First-principles data

Compound; System; Theory; Remark; Isotropic ⁶⁹Ga hyperfine coupling a [MHz]; Axial ⁶⁹Ga hyperfine coupling b (A∥ = a + 2b) [MHz]
GaN; Cd_{Ga}-Mg_{Ga}, charge -1, spin 1/2, about Cs symmetry, nucleus: Ga with 4 N at 1.91 to 1.95 Å, 1.91 Å from the atom with the most spin, mean of 2 alike; DD-PBE0 on HSE06 geometries; the isotropic part lacks core polarization; -82.8; -1.25
monoclinic Ga2O3; Fe_{Ga}-H_{i}, charge 0, spin 2, on the Ga site with 6 O at a mean 2.00 Å, about C1 symmetry, nucleus: Ga with 4 O at 1.81 to 1.86 Å, 3.38 Å from the atom with the most spin; DD-PBE0 on HSE06 geometries; the isotropic part lacks core polarization; 9.28; 0.67